Compound  Space group  Case  lab value  Theory  Remark  Mean electronic relative permittivity  Long-wavelength refractive index (mean over directions)
Ga2Si2S5O  Cm, No. 8  -  -  GGA-PBEsol  doubtful  7.912  2.813
Li3VTe4  P-43m  -  -  GGA-PBEsol  doubtful  4.821  2.196
Mo2Cu2O7  P-1, No. 2  -  -  r²SCAN  doubtful  10.51  3.242
cubic Na3SbSe4  I-43m  -  -  LDA  doubtful  6.778  2.603
Pd2TiZrSi2  P-4m2, No. 115  -  -  GGA-PBEsol  doubtful  19.91  4.463
Cd2MgSe3  P3m1, No. 156  same cell size and shape as MgCd2S3  -  GGA-PBEsol  doubtful  6.443  2.538
Ga2Si2S7  C2/m, No. 12  -  -  GGA-PBEsol  doubtful  7.864  2.804
VTlN2  Fd-3m, No. 227  -  -  GGA-PBEsol  doubtful  21.00  4.582
Rb2CaMgBi2  P-4m2  -  -  GGA-PBEsol  doubtful  8.995  2.999
BeHgS2  R3m, No. 160  -  -  GGA-PBEsol  doubtful  7.840  2.800
Sr2Ba2SiGe  P-4m2, No. 115  -  -  AK13  -  8.431  2.904
Zn2P2O7  P21/c  -  -  r²SCAN  -  2.987  1.728
alpha-Mg2P2O7  P21/c  -  refractive index = 1.602  r2SCAN+D3(BJ)-ATM  -  2.593  1.610
AlGa2PAs2  Imm2, No. 44  -2% (010) biaxial strain  -  GGA-PBEsol  doubtful  11.23  3.352
PbGa2Se2Te2  Cccm  -  -  GGA-PBEsol  doubtful  12.79  3.577
Cd3BeS2Te2  R3m, No. 160  -  -  r²SCAN  doubtful  6.555  2.560